| formula | system | theory | remark | avg. NN bond length at the Bi atom [angstrom] | off-centre displacement of bismuth [angstrom] | mean nearest-neighbour distance at the substitution site in the pristine host [angstrom] | mean linear strain ε<sub>lin</sub> if the fixed-cell constraint were released [%] | linear lattice dilation per unit dopant density [Å3] | calculated lattice-strain contribution to the doping-induced band gap change [eV] |
|---|---|---|---|---|---|---|---|---|---|
| Bi-substituted In<sub>2</sub>O<sub>3</sub> (Ia-3, 3.12% of In atoms replaced, dopant density 9.5×10²⁰ cm⁻³) | q = 0 dopants repeated periodically, site bonded to 6 O, r2SCAN lattice constants of the undoped host, site point group -3 | r²SCAN | not checked against measurements; another form is close in energy, and other methods may prefer it | 2.321 | 0.00 | 2.183 | 0.301 | 3.15 | -0.051 |